| Crystal | Case | Functional | Remark | O 1s binding energy shift in the initial-state approximation, relative to the O mean in the pristine film [eV] | Initial-state O 1s core-level binding energy shift relative to the same atom in the defect-free structure [eV] |
|---|---|---|---|---|---|
| amorphous Ga2O3 (a-Ga2O3) | O atom (bonded to 4 Ga; to 3 Ga without the defect; 3.49 Å from the defect) at an O vacancy holding one H (charge -1; as H on metal; the missing O was bonded to 3 Ga; nearest metals Ga at 1.3 Å, Ga at 1.6 Å, Ga at 2.6 Å, Ga at 3.5 Å and Ga at 3.5 Å) | r2SCAN | not checked against measurements; a learned potential made the glass; metals trap two of the electrons, and in HSE06 such forms are almost never as stable as charge +1; without the cell's charged background, about 0.2 eV higher per unit of positive charge; with the core hole its sign may differ | -0.23 | -0.48 |
| amorphous oxide with a metal composition of In:Ga:Zn = 1:3:2 | O atom (bonded to 1 In and 2 Ga; 2.35 Å from the defect) at interstitial H (charge +1; as a hydroxyl; nearest metals Zn at 2.4 Å, In at 2.4 Å, Zn at 2.5 Å, Zn at 2.7 Å and Zn at 2.7 Å) | r2SCAN | not checked against measurements; a learned potential made the glass; without the cell's charged background, about 0.2 eV higher per unit of positive charge; with the core hole its sign may differ | 0.21 | 0.20 |
| low-density amorphous InGaZnO4 (5.53 g/cm³) | O atom (bonded to 1 In, 1 Ga and 1 Zn; 3.78 Å from the defect) at interstitial H (charge -1; as a hydroxyl; nearest metals Ga at 2.3 Å, Ga at 2.4 Å, Ga at 3.0 Å, Ga at 3.0 Å and Ga at 3.1 Å) | r2SCAN | not checked against measurements; a learned potential made the glass; metals trap two of the electrons, and in HSE06 such forms are almost never as stable as charge +1; includes a lasting rearrangement of the glass; without the cell's charged background, about 0.2 eV higher per unit of positive charge; with the core hole its sign may differ | 0.35 | 0.67 |
| amorphous In-Ga-Zn oxide (In:Ga:Zn = 4:2:3) | O atom (bonded to 1 Ga and 3 Zn; 3.76 Å from the defect) at interstitial H (charge +1; as a hydroxyl; nearest metals Zn at 2.3 Å, Zn at 2.4 Å, Zn at 2.8 Å, In at 2.9 Å and Zn at 2.9 Å) | r2SCAN | not checked against measurements; a learned potential made the glass; without the cell's charged background, about 0.2 eV higher per unit of positive charge; with the core hole its sign may differ | 0.56 | 0.31 |
| amorphous oxide with a metal composition of In:Ga:Zn = 1:3:6 | O atom (neighbours Zn at 1.97 Å (which has 4 O), Zn at 2.00 Å (4 O), In at 2.03 Å (5 O); 2.81 Å from the defect) at an O vacancy (charge 0; the missing O was bonded to 1 In, 2 Ga and 1 Zn; nearest metals Ga at 1.6 Å, Ga at 1.7 Å, Zn at 1.8 Å, In at 2.8 Å and Ga at 3.2 Å) | r2SCAN | not checked against measurements; a learned potential made the glass; with the core hole its sign may differ | -0.36 | 0.25 |
| amorphous oxide with a metal composition of In:Ga:Zn = 2:1:2 | O atom (bonded to 3 In and 1 Ga; 2.86 Å from the defect) at interstitial H (charge +1; as a hydroxyl; nearest metals Ga at 2.3 Å, Ga at 2.3 Å, Zn at 2.7 Å, In at 2.8 Å and Zn at 3.0 Å) | r2SCAN | not checked against measurements; a learned potential made the glass; without the cell's charged background, about 0.2 eV higher per unit of positive charge; with the core hole its sign may differ | 0.67 | 0.24 |
| In-Ga-O in the amorphous phase (In:Ga at. ratio 3:1) | O atom (bonded to 2 In and 1 Ga; 3.53 Å from the defect) at interstitial H (charge -1; as H on metal; nearest metals In at 1.8 Å, In at 2.1 Å, In at 3.1 Å, In at 3.5 Å and In at 3.7 Å) | r2SCAN | not checked against measurements; a learned potential made the glass; usually not the lowest form at this charge; without the cell's charged background, about 0.2 eV higher per unit of positive charge; with the core hole its sign may differ | -0.57 | 0.00 |
| amorphous oxide with a metal composition of In:Ga:Zn = 3:1:2 | O atom (bonded to 2 In and 2 Zn; 3.61 Å from the defect) at an O vacancy (charge +2; the missing O was bonded to 2 In and 2 Zn; nearest metals Zn at 1.9 Å, In at 2.2 Å, In at 2.3 Å, Zn at 2.5 Å and In at 3.6 Å) | r2SCAN | not checked against measurements; a learned potential made the glass; without the cell's charged background, about 0.2 eV higher per unit of positive charge; with the core hole its sign may differ | -0.10 | -0.01 |
| amorphous oxide with a metal composition of In:Ga:Zn = 1:2:1 | O atom (bonded to 1 In, 1 Ga and 2 Zn; 3.69 Å from the defect) at interstitial H (charge -1; as H on metal; nearest metals In at 1.8 Å, Ga at 2.2 Å, Ga at 2.7 Å, Zn at 3.1 Å and In at 3.1 Å) | r2SCAN | not checked against measurements; a learned potential made the glass; usually not the lowest form at this charge; without the cell's charged background, about 0.2 eV higher per unit of positive charge; with the core hole its sign may differ | 0.31 | 0.04 |
| amorphous oxide with a metal composition of In:Ga:Zn = 10:1:1 | O atom (bonded to 3 In; 3.19 Å from the defect) at an O vacancy holding one H (charge -1; as H on metal; the missing O was bonded to 3 In and 1 Zn; nearest metals In at 1.7 Å, In at 2.0 Å, In at 2.3 Å, In at 3.5 Å and In at 3.9 Å) | r2SCAN | not checked against measurements; a learned potential made the glass; it may ionize in a larger cell; metals trap two of the electrons, and in HSE06 such forms are almost never as stable as charge +1; without the cell's charged background, about 0.2 eV higher per unit of positive charge; with the core hole its sign may differ | -0.16 | -0.08 |
| amorphous oxide with a metal composition of In:Ga:Zn = 2:1:1 | O atom (bonded to 3 In; 3.00 Å from the defect) at an O vacancy (charge +2; the missing O was bonded to 2 In, 1 Ga and 1 Zn; nearest metals In at 2.1 Å, Zn at 2.4 Å, Ga at 2.4 Å, In at 2.7 Å and In at 3.5 Å) | r2SCAN | not checked against measurements; a learned potential made the glass; the structure isn't a minimum in HSE06; without the cell's charged background, about 0.2 eV higher per unit of positive charge; with the core hole its sign may differ | -0.33 | 0.10 |
| amorphous oxide with a metal composition of In:Ga:Zn = 5:1:3 | O atom (neighbours Ga at 1.95 Å (which has 4 O), In at 2.10 Å (6 O), In at 2.12 Å (6 O); 3.27 Å from the defect) at an O vacancy (charge 0; the missing O was bonded to 1 Ga and 2 Zn; nearest metals Ga at 1.6 Å, Zn at 1.7 Å, Zn at 1.7 Å, Zn at 3.0 Å and Zn at 3.2 Å) | r2SCAN | not checked against measurements; a learned potential made the glass; with the core hole its sign may differ | -0.05 | -0.20 |
| amorphous oxide with a metal composition of In:Ga:Zn = 1:1:4 | O atom (bonded to 1 Ga and 3 Zn; 3.67 Å from the defect) at an O vacancy (charge +2; the missing O was bonded to 1 In, 1 Ga and 1 Zn; nearest metals Ga at 1.9 Å, In at 2.1 Å, Zn at 2.3 Å, Zn at 3.2 Å and Zn at 3.3 Å) | r2SCAN | not checked against measurements; a learned potential made the glass; includes a lasting rearrangement of the glass; without the cell's charged background, about 0.2 eV higher per unit of positive charge; with the core hole its sign may differ | -0.10 | -0.08 |
| Ga-Zn-O in the amorphous phase (Ga:Zn at. ratio 5:1) | O atom (bonded to 2 Ga and 1 Zn; 2.65 Å from the defect) at an O vacancy holding two H (charge 0; as two H on metals; the missing O was bonded to 3 Ga; nearest metals Ga at 1.6 Å, Ga at 2.0 Å, Ga at 2.1 Å, Ga at 3.5 Å and Ga at 3.5 Å) | r2SCAN | not checked against measurements; a learned potential made the glass; with the core hole its sign may differ | 0.35 | 0.00 |
| amorphous oxide with a metal composition of In:Ga:Zn = 1:1:2 | O atom (bonded to 2 Ga and 2 Zn; 3.05 Å from the defect) at an O vacancy holding one H (charge +1; as H on metal; the missing O was bonded to 1 In and 2 Zn; nearest metals Zn at 1.8 Å, In at 2.0 Å, Zn at 2.8 Å, Zn at 2.9 Å and Zn at 3.0 Å) | r2SCAN | not checked against measurements; a learned potential made the glass; without the cell's charged background, about 0.2 eV higher per unit of positive charge; with the core hole its sign may differ | 0.38 | 0.07 |
| amorphous In2O3 (a-In2O3) | O atom (bonded to 4 In; 3.57 Å from the defect) at interstitial H (charge -1; as H on metal; nearest metals In at 1.8 Å, In at 2.0 Å, In at 2.5 Å, In at 3.3 Å and In at 3.7 Å) | r2SCAN | not checked against measurements; a learned potential made the glass; usually not the lowest form at this charge; without the cell's charged background, about 0.2 eV higher per unit of positive charge; with the core hole its sign may differ | -0.17 | -0.04 |
| In-Zn-O in the amorphous phase (In:Zn at. ratio 1:5) | O atom (bonded to 1 In and 3 Zn; 3.87 Å from the defect) at interstitial H (charge +1; as a hydroxyl; nearest metals Zn at 2.4 Å, Zn at 2.5 Å, Zn at 2.6 Å, Zn at 2.6 Å and Zn at 2.7 Å) | r2SCAN | not checked against measurements; a learned potential made the glass; includes a lasting rearrangement of the glass; without the cell's charged background, about 0.2 eV higher per unit of positive charge; with the core hole its sign may differ | -0.25 | -0.12 |
| amorphous oxide with a metal composition of In:Ga:Zn = 3:1:1 | O atom (bonded to 2 In and 1 Ga; 2.77 Å from the defect) at interstitial H (charge -1; as H on metal; nearest metals Zn at 1.7 Å, In at 1.9 Å, In at 3.0 Å, In at 3.3 Å and Ga at 3.4 Å) | r2SCAN | not checked against measurements; a learned potential made the glass; usually not the lowest form at this charge; without the cell's charged background, about 0.2 eV higher per unit of positive charge; with the core hole its sign may differ | 0.21 | -0.07 |